Simulation summary

Within r2SCAN+rVV10, CsTaO$_{2}$Br$_{2}$ in P$\bar{6}$2m is found to have a ρ of 5.64 g/cc, an energy above the convex hull of competing phases of 13 meV atom⁻¹ and a cohesive energy of 5.33 eV atom⁻¹.
Within r2SCAN+U+rVV10, Ba$_{2}$CrO$_{2}$(CO$_{3}$) in P$\bar{4}$2$_{1}$m is found to have a ρ of 5.41 g/cc and an energy above the convex hull of competing phases of 61 meV atom⁻¹.
Li$_{3}$MnScO$_{3}$F$_{2}$ in P3m1 was studied in r2SCAN+U, where its ρ equals 3.41 g/cc and its energy above the convex hull of competing phases equals 64 meV atom⁻¹.
Within HSE, NaCl-type cadmium telluride is found to have a ρ of 7.12 g/cc and an energy above the convex hull of competing phases of 215 meV atom⁻¹. Experiment gives CdTe (F-43m) a density of 5.85 g/cm³ (300 K).
Within r2SCAN+U, Li$_{3}$V$_{4}$O$_{8}$ in C2/m is found to have a ρ of 4.10 g/cc and an energy above the convex hull of competing phases of 45 meV atom⁻¹.
Within r²SCAN, LaTaN$_{3}$ in Pbam is found to have a ρ of 8.78 g/cc and a cohesive energy of 6.61 eV atom⁻¹.
Ti$_{2}$Si$_{3}$O$_{10}$ in Fdd2 was studied in r²SCAN, where its ρ equals 3.10 g/cc, its energy above the convex hull of competing phases equals 113 meV atom⁻¹ and its cohesive energy equals 6.48 eV atom⁻¹.
Mg4V5O9 in C2/m was studied in r2SCAN+U, where its ρ equals 4.68 g/cc and its energy above the convex hull of competing phases equals 14 meV atom⁻¹.
K2Lu2CuO5 in P-3m1 was studied in r2SCAN+rVV10, where its ρ equals 6.67 g/cc, its energy above the convex hull of competing phases equals 77 meV atom⁻¹, its cohesive energy equals 5.48 eV atom⁻¹ and its total density of states (TDOS) at E$_{F}$ equals 0.24 per eV per atom.
Within r2SCAN+U, CrRuO₄ in P2/c is found to have a ρ of 5.96 g/cc and an energy above the convex hull of competing phases of 3 meV atom⁻¹.
ZrTi2 in P63/mmc was studied in GGA-PBE, where its ρ equals 5.30 g/cc, its cohesive energy equals 5.46 eV atom⁻¹ and its total density of states (TDOS) at E$_{F}$ equals 1.84 per eV per atom.
Within r2SCAN+rVV10, AgIn$_{2}$VS$_{4}$ in Fddd (treated as non-magnetic) is found to have a ρ of 4.32 g/cc and a cohesive energy of 3.78 eV atom⁻¹.
Within r2SCAN+D3, zirconium nitride iodide in P2$_{1}$/m is found to have a ρ of 5.41 g/cc and an energy above the convex hull of competing phases of 15 meV atom⁻¹. In experiments on ZrNI (FeOCl type, Pmmn), the density is 5.31 g/cm³ (X-ray density, X-ray powder diffraction).
Within GGA-PBE, LiGaSeS in P2$_{1}$/c is found to have a ρ of 3.41 g/cc and a cohesive energy of 3.42 eV atom⁻¹.
Ba2CoInO5 in Imma was studied in r2SCAN+U, where its ρ equals 6.21 g/cc and its energy above the convex hull of competing phases equals -50 meV atom⁻¹.
Pt2BeAl in P21 was studied in r²SCAN, where its ρ equals 13.34 g/cc, its energy above the convex hull of competing phases equals 93 meV atom⁻¹, its cohesive energy equals 5.53 eV atom⁻¹ and its total density of states (TDOS) at E$_{F}$ equals 0.32 per eV per atom.